Computed values

According to HSE06-D3(BJ)//r2SCAN+rVV10 with a CCSD(T) cluster correction, the reaction O-H* + SiH2Me2 → O-SiHMe2* + H2 (first ligand exchange) on amorphous SiO2 with 4.1 × 10¹⁴ OH groups/cm² (cell area 1.45 nm²) (remark: r2SCAN+rVV10 missed its lab check on barriers; one patch of a glass that a learned potential made) has an activation energy Ea measured from the adsorbed state of 1.88 eV, an energy of the transition state with respect to the infinitely separated reactants of 1.19 eV, a ΔE‡_rev (adsorbed products → TS) of 2.57 eV and an overall energy barrier including desorption (largest rise from any state to a subsequent one) of 1.88 eV.